crystal	system	theory	remark	isotropic ²⁹Si hyperfine parameter A_iso [MHz]	anisotropic HF interaction constant b for ²⁹Si (defined by A∥ = a + 2b) [MHz]
diamond cubic silicon	Zn_Si–Zn_Si center, charge 0, spin 1, about D3d symmetry, nucleus: Si with 4 Si at 2.36 Å, 4.42 Å from the atom with the most spin, mean of 6 alike	PBEsol on HSE06 geometries	the ground state is unsure; probably depends on the cell's size; the isotropic part lacks core polarization	0.46	-0.26
4H-silicon carbide	P_Si–V_Si center, 4H polytype, charge -1, spin 1, on the hexagonal site of Si and the quasi-cubic site of Si, about Cs symmetry, nucleus: Si with 4 C at 1.82 to 1.92 Å, 3.68 Å from the atom with the most spin	hybrid DFT (HSE06)	the isotropic part lacks core polarization	10.8	0.08